Formula, Symmetry, Case, Theory, Remark, Result
Au2PbP2(110), Cmcm, 9.5 Å film, DFT (LDA), -, electronic density of states near the Fermi level (within about 0.2 eV) 0.316 states/eV per atom
Ni2GeSi(010), P21/m, 6.8 Å film, DFT-PBEsol, -, electronic density of states near the Fermi level (within about 0.2 eV) 0.448 states/eV per atom
Au(111), Fm-3m, 14.1 Å film, DFT-PBE, -, electronic density of states near the Fermi level (within about 0.2 eV) 0.248 states/eV per atom
SrGaAl, -, "(11-20) slab, about 11 Å thick", AM05, -, electronic density of states near the Fermi level (within about 0.2 eV) 0.894 states/eV per atom
zincblende TlBi(110), -, 14.5 Å film, DFT-PBEsol, "doubtful: the cells may differ in a second way, such as a distortion that only some of them made, so their differences needn't come from the stated change", electronic density of states near the Fermi level (within about 0.2 eV) 0.187 states/eV per atom
Ta2C, -, "(10-10) slab, about 8 Å thick, with V for the outermost Ta", DFT-PBEsol, -, electronic density of states near the Fermi level (within about 0.2 eV) 0.731 states/eV per atom; spin polarization near the Fermi level 14.13 %
GeSe2, P-3m1, -, rev-vdW-DF2, -, electronic density of states near the Fermi level (within about 0.2 eV) 0.316 states/eV per atom; mean magnitude of the group velocity on the Fermi surface 3.299 10⁵ m/s
HfTiSe4, C2/m, "two-dimensional structure, 3 layers", DFT (LDA), -, electronic density of states near the Fermi level (within about 0.2 eV) 0.205 states/eV per atom
Mo3CrN4, P-6m2, -, DFT (LDA), doubtful, electronic density of states near the Fermi level (within about 0.2 eV) 0.543 states/eV per atom
ReFe3(0001), P63/mmc, 4.0 Å film, DFT-PBE, doubtful, electronic density of states near the Fermi level (within about 0.2 eV) 1.734 states/eV per atom
TaWS4, Cm, "two-dimensional structure, 1 layer", PBE+D3(BJ), -, electronic density of states near the Fermi level (within about 0.2 eV) 0.442 states/eV per atom
β-brass (CuZn), Pm-3m, "(110) surface, 10.3 Å film", DFT-PBE, -, electronic density of states near the Fermi level (within about 0.2 eV) 0.304 states/eV per atom
FeRu, Fd-3m, -, DFT-PBEsol, not the ground state, electronic density of states near the Fermi level (within about 0.2 eV) 1.251 states/eV per atom; spin polarization near the Fermi level -10.47 %; highest spin magnetic moment among all atomic sites 1.676 Bohr magnetons
epsilon-TaN(10-10), P-62m, 16.5 Å film, DFT-PBEsol, "doubtful: the k-mesh, or the interpolation on it, may be too coarse", electronic density of states near the Fermi level (within about 0.2 eV) 0.249 states/eV per atom
W4Mo, Fmmm, "(010) surface, 8.9 Å film", DFT-PBE, doubtful, electronic density of states near the Fermi level (within about 0.2 eV) 0.791 states/eV per atom
ScCuSi, P-62m, -, PW91, -, electronic density of states near the Fermi level (within about 0.2 eV) 0.194 states/eV per atom
Li2IrGa(110), F-43m, 8.4 Å film, DFT-PBE, -, electronic density of states near the Fermi level (within about 0.2 eV) 0.438 states/eV per atom
AgSe, F-43m, -, PW91, -, electronic density of states near the Fermi level (within about 0.2 eV) 0.942 states/eV per atom; mean magnitude of the group velocity on the Fermi surface 4.789 10⁵ m/s
L10 NiCu, P4/mmm, "(110) surface, 14.0 Å film", DFT-PBEsol, doubtful, electronic density of states near the Fermi level (within about 0.2 eV) 1.309 states/eV per atom
W2MoSi6(001), Immm, 14.5 Å film, DFT-PBE, -, electronic density of states near the Fermi level (within about 0.2 eV) 0.434 states/eV per atom
Nb2N3, P-3m1, -, DFT (LDA), -, electronic density of states near the Fermi level (within about 0.2 eV) 0.361 states/eV per atom
L10 PdZn(101), -, 8.9 Å film, DFT-r2SCAN, doubtful, electronic density of states near the Fermi level (within about 0.2 eV) 0.289 states/eV per atom
FeB-type ZrSi(010), -, 3.8 Å film, DFT-r2SCAN, -, electronic density of states near the Fermi level (within about 0.2 eV) 0.487 states/eV per atom
WGeSi, -, "(100) film, about 8 Å thick", DFT-PBEsol, -, electronic density of states near the Fermi level (within about 0.2 eV) 0.556 states/eV per atom
NaMoO2(11-20), R-3m, 8.5 Å film, DFT-PBEsol, -, electronic density of states near the Fermi level (within about 0.2 eV) 0.367 states/eV per atom
InGaSb2(010), Cm, 11.6 Å film, DFT-PBEsol, doubtful, electronic density of states near the Fermi level (within about 0.2 eV) 0.369 states/eV per atom
SrCu2O3, Pmmn, "(100) surface, 3.9 Å film", AM05, doubtful, electronic density of states near the Fermi level (within about 0.2 eV) 0.504 states/eV per atom
BaCu, P63/mmc, -, DFT-PBE, -, electronic density of states near the Fermi level (within about 0.2 eV) 0.653 states/eV per atom
W3Ge2Si4(100), C2/m, 4.0 Å film, DFT-PBE, -, electronic density of states near the Fermi level (within about 0.2 eV) 1.066 states/eV per atom
NiAs-type SnCu, P63/mmc, "(11-20) surface, 6.2 Å film", DFT-PBEsol, -, electronic density of states near the Fermi level (within about 0.2 eV) 0.537 states/eV per atom
rocksalt HfC(001), Fm-3m, 4.6 Å film, DFT (LDA), -, electronic density of states near the Fermi level (within about 0.2 eV) 0.142 states/eV per atom
FeCo, P-6m2, -, DFT-PBEsol, -, electronic density of states near the Fermi level (within about 0.2 eV) 1.737 states/eV per atom; mean magnitude of the group velocity on the Fermi surface 2.546 10⁵ m/s